Computed values

Crystal  System  Functional  Remark  Mo 3d5/2 binding energy (referenced to the Fermi level, calibrated to one measured line) [eV]  ΔE_B(Mo 3d5/2) relative to the substrate line [eV]
adsorbate-free Mo(110)  surface Mo atom (bonded to 10 Mo, and to F of the adsorbate; level with the adsorbate-free surface's top heavy atom; one of 2 alike) beside intact adsorbed hexafluorobutadiene, adsorbed at an areal density of 0.89/nm²  RPBE ΔSCF on r2SCAN+rVV10 geometries  its lab check passed, but had no case like this; at best metastable, as a reacted form is lower  227.76  -0.13